Simulation summary

Q: What does DFT-r2SCAN give for SrCaMgSi2O7 [P21]?
A: The electron Frohlich coupling is 2.94, the electron polaron binding is 164 meV, the electron polaron mass is 0.88 m_e, the hole Frohlich coupling is 10.7 and the mean longitudinal polar phonon is 54 meV.